compound	symmetry	theory	remark	result	measured
SO3	P31	hybrid DFT (HSE06)	-	calculated lowest direct bandgap 7.40 eV	-
trigonal MnCoGa	P3m1	DFT (r2SCAN)	-	formation energy per atom -0.19 eV atom⁻¹	-
tetragonal Ca4Mn3RuSi4	P-4m2	DFT (r2SCAN)	the magnetic order is undecided	maximum atomic magnetic moment μ_max 3.71 μ_B; saturation magnetisation μ_0M_s 0.13 T; Fermi-level spin polarization magnitude 3 %; energy by which FM order is favored over the best competing order -199 meV per magnetic atom	-
rhombohedral CsMnCl4	R-3	DFT (r2SCAN)	-	D_calc 3.04 g/cm³; energy above the convex hull of competing phases 24 meV atom⁻¹; energy of cohesion 3.23 eV atom⁻¹	-
orthorhombic RbKMnFe4O9	Cmcm	r2SCAN+U	-	D_calc 4.29 g/cm³; energy above the convex hull of competing phases 15 meV atom⁻¹	-
monoclinic CoFe2O2F4	P2_1	a test of r2SCAN+U's magnetic order (no splitting calculated)	-	HSE06-calculated average altermagnetic (AM) splitting of opposite-spin bands 0.000 eV	-
rhombohedral IrTe6Br3	R-3c	r2SCAN+D4	-	D_calc 6.34 g/cm³; energy above the convex hull of competing phases -34 meV atom⁻¹	-
Rb2MnTiCl6	Cm	r2SCAN+U+rVV10	-	formation energy per atom -1.99 eV atom⁻¹	-
PdF2	Pa-3	DFT (r2SCAN)	-	D_calc 6.33 g/cm³; energy above the convex hull of competing phases -107 meV atom⁻¹; energy of cohesion 3.37 eV atom⁻¹	PdF2 (phase not stated): density = 5.8 g/cm³ (293 K), cohesive energy = 3.46 eV per atom (heats of formation)
cubic KCmPd6	Fm-3m	DFT (r2SCAN)	-	G-modulus 33 GPa; E-modulus 90 GPa	-
monoclinic NaBiO2	C2/c	r2SCANh	-	magnetic moment 0.00 Bohr magnetons per atom	-
monoclinic Rb3Fe2O6	Pm	r2SCAN+U	-	D_calc 3.84 g/cm³; energy above the convex hull of competing phases 67 meV atom⁻¹	-